Computed values

[WC] MnCdO2 (C2/m, no. 12), under uniaxial strain of +1.6% in the [100] direction: computed band gap = 0.00 eV